First-principles data

tetragonal Nb2Se in No. 129, +1% (001) biaxial strain
functional: rVV10
N(E) within ~0.2 eV of E_F: 0.662 states/eV per atom
strain energy per atom: 3.562 meV per atom
mean in-plane normal stress in the tension-positive convention: 2.933 GPa

trigonal Pt2S2Se4Ti in No. 164
functional: DFT (LDA)
N(E) within ~0.2 eV of E_F: 0.285 states/eV per atom

CrPt5 in P4/mmm, +0.5% biaxial strain in the (001) plane
functional: WC
N(E) within ~0.2 eV of E_F: 1.243 states/eV per atom
spin polarization near the Fermi level: 5.19 %
maximum site-projected spin moment: 0.445 Bohr magnetons

TiNb5NiPt in Pmm2, +1.5% biaxial strain in the (100) plane, other dimensions held
functional: r²SCAN+SOC
N(E) within ~0.2 eV of E_F: 0.794 states/eV per atom

orthorhombic ordered Hf0.2Ti0.8N in No. 71, +1% [010] uniaxial strain, lateral dimensions fixed
functional: LAK
N(E) within ~0.2 eV of E_F: 0.401 states/eV per atom

hexagonal SeSn in No. 194
functional: DFT (LDA)
N(E) within ~0.2 eV of E_F: 0.191 states/eV per atom
mean Fermi velocity ⟨v_F⟩: 6.178 10⁵ m/s
G_VRH: 21.52 GPa
VRH Young's modulus: 56.88 GPa
Hill-averaged Poisson ratio: 0.322
v_L (polycrystal): 3.643 km s⁻¹
experiment: SeSn (Pnma): shear modulus 9.7 GPa (ultrasonic pulse echo), Young's modulus 26.4 GPa (ultrasonic pulse echo), longitudinal speed of sound 2730 m/s (ultrasonic pulse echo); SeSn (α, Pnma): Poisson's ratio 0.22

trigonal Al2FeOV4 in No. 164
functional: GAM
N(E) within ~0.2 eV of E_F: 0.687 states/eV per atom

tetragonal Br2I4Rb2W in No. 139
functional: r²SCAN+rVV10
remark: doubtful: a missing or small moment may come from starting with too little spin, or none
N(E) within ~0.2 eV of E_F: 1.118 states/eV per atom

rhombohedral BiGaNi2O6 in No. 146, -3.6% (11-20) biaxial strain
functional: DFT-PBEsol
N(E) within ~0.2 eV of E_F: 0.379 states/eV per atom
spin polarization near the Fermi level: -17.32 %
maximum site-projected spin moment: 0.952 Bohr magnetons
strain energy per atom: 20.69 meV per atom
mean in-plane normal stress in the tension-positive convention: -9.037 GPa

Hf2TiSi2 in C2/m
functional: DFT-HSE06
N(E) within ~0.2 eV of E_F: 0.424 states/eV per atom

hexagonal LaTiZr6 in No. 187
functional: DFT-r2SCAN
N(E) within ~0.2 eV of E_F: 0.862 states/eV per atom

monoclinic Ga3In2N4Sb in No. 8
functional: DFT-r2SCAN
N(E) within ~0.2 eV of E_F: 0.112 states/eV per atom

monoclinic AgBi2Sb in No. 10, in the unit cell of AgSn2Sb
functional: DFT-r2SCAN
N(E) within ~0.2 eV of E_F: 0.434 states/eV per atom
mean Fermi velocity ⟨v_F⟩: 8.623 10⁵ m/s

monoclinic Ti2W5 in No. 12, uniaxial strain ∥ [010]: -1.6%
functional: DFT-r2SCAN
N(E) within ~0.2 eV of E_F: 0.774 states/eV per atom
strain energy per atom: 4.056 meV per atom
uniaxial stress (+ tensile, − compressive): -4.853 GPa

hexagonal ordered TaRhGa0.5Al0.5 in No. 187
functional: LAK
N(E) within ~0.2 eV of E_F: 0.487 states/eV per atom

hexagonal OSc2Ti in No. 194, +1% (0001) biaxial strain
functional: rev-vdW-DF2+U
N(E) within ~0.2 eV of E_F: 0.791 states/eV per atom

orthorhombic MoSi4Ta2Ti in No. 25, uniaxial strain ∥ [010]: -0.5%
functional: r²SCAN+SOC
N(E) within ~0.2 eV of E_F: 0.409 states/eV per atom
strain energy per atom: 0.230 meV per atom
uniaxial stress (+ tensile, − compressive): -1.007 GPa

tetragonal NiPt5Zn4 in No. 123
functional: rVV10
N(E) within ~0.2 eV of E_F: 0.572 states/eV per atom
spin polarization near the Fermi level: -45.67 %
G_VRH: 57.88 GPa
VRH Young's modulus: 156.2 GPa
stiffness matrix element C11: 273.0 GPa
stiffness matrix element C12: 101.3 GPa

orthorhombic BiMn3 in No. 63
functional: MS-PBEl
N(E) within ~0.2 eV of E_F: 0.470 states/eV per atom
spin polarization near the Fermi level: -9.70 %
maximum site-projected spin moment: 4.139 Bohr magnetons

cubic AlCr4Mo in No. 216, uniaxial strain ∥ [110]: +0.75%
functional: DFT-HSE06
N(E) within ~0.2 eV of E_F: 0.395 states/eV per atom
strain energy per atom: 0.700 meV per atom
uniaxial stress (+ tensile, − compressive): 2.271 GPa

CoFe3Ni4 in P4/mmm, +4.5% shear strain between [100] and [001]
functional: AM05
N(E) within ~0.2 eV of E_F: 0.776 states/eV per atom
spin polarization near the Fermi level: -46.00 %
maximum site-projected spin moment: 2.480 Bohr magnetons

monoclinic Fe3Ni in No. 10, uniaxial strain ∥ [100]: -1%
functional: MS1
N(E) within ~0.2 eV of E_F: 0.655 states/eV per atom
mean Fermi velocity ⟨v_F⟩: 3.808 10⁵ m/s
spin polarization near the Fermi level: -47.34 %
maximum site-projected spin moment: 2.614 Bohr magnetons

2H-Se2Ta
functional: MS-PBEl
N(E) within ~0.2 eV of E_F: 0.784 states/eV per atom

rhombohedral P2S6V in No. 146
functional: DFT (LDA)
N(E) within ~0.2 eV of E_F: 0.587 states/eV per atom
spin polarization near the Fermi level: 99.99 %
maximum site-projected spin moment: 1.036 Bohr magnetons

Y3Sc3C2 in C2
functional: DFT (LDA)
N(E) within ~0.2 eV of E_F: 1.226 states/eV per atom

tetragonal Au4Ti in No. 87, uniaxial strain ∥ [110]: -3%
functional: DFT-PBEsol
remark: doubtful: the average over energy may be far from the value at the Fermi level itself, and can even change the other way
N(E) within ~0.2 eV of E_F: 0.665 states/eV per atom

V2AlB2 in Cmmm
functional: DFT-PBEsol
N(E) within ~0.2 eV of E_F: 0.920 states/eV per atom
spin polarization near the Fermi level: 0.47 %
maximum site-projected spin moment: 0.408 Bohr magnetons

tetragonal BN3Zn3 in No. 123
functional: DFT-r2SCAN
N(E) within ~0.2 eV of E_F: 0.046 states/eV per atom

YbPdAs in P-62m
functional: HSE12
remark: doubtful: the pseudopotential, basis or grid may have caused an error
N(E) within ~0.2 eV of E_F: 0.319 states/eV per atom

NbPt in Pmma, +2.4% shear strain between [010] and [001]
functional: DFT-PBEsol
N(E) within ~0.2 eV of E_F: 0.841 states/eV per atom
mean Fermi velocity ⟨v_F⟩: 4.088 10⁵ m/s
strain energy per atom: 2.314 meV per atom
τ_shear: 1.946 GPa

Au2NiSn in P4/nmm
functional: BEEF-vdW
N(E) within ~0.2 eV of E_F: 0.576 states/eV per atom
G_VRH: 8.19 GPa
VRH Young's modulus: 23.91 GPa
stiffness matrix element C11: 126.3 GPa
stiffness matrix element C12: 87.75 GPa
stiffness matrix element C13: 90.81 GPa

Ru2CuNiAl4 in P4mm
functional: mBEEF
N(E) within ~0.2 eV of E_F: 0.378 states/eV per atom